A Si-on-Al substitution in tetragonal FePdAl2 (P4/mmm) (site fraction 1/16) was studied in PBEsol, where its substitution energy equals 0.04 eV. Co substituting for Al in NiAs-type AlAs (P63/mmc) (1 in 18) was studied in PBEsol, where its substitution energy equals 0.75 eV. A Nb-on-Zr substitution in monoclinic ZrTi2InB (P2/m) (site fraction 1/6) was studied in r2SCAN, where its substitution energy equals 0.55 eV. V substituting for Ti in NiAs-type TiSe (P63/mmc) (1 in 18) was studied in PET-MAD-S 1.6 (machine-learned potential), where its substitution energy equals 1.35 eV.